| formula | space group | case | method | remark | result |
|---|---|---|---|---|---|
| Sr4O2TeSe | Amm2 | - | r²SCAN | - | median energy of the optical transitions 6.090 eV |
| SnIn4Sb2Se | Ama2 | - | HSE06 | doubtful: it includes the strain energy of another functional's geometry | energy of formation -0.23 eV/atom |
| Ag2Pd5Mg | I4/mmm | - | HISS | - | volume 15.8 Å³/atom |
| Sb2Ga2Se3Te3 | P2/m | +3.6% shear strain between [010] and [100] | LDA | - | density of states within about 0.2 eV of the Fermi level 0.349 states/eV per atom |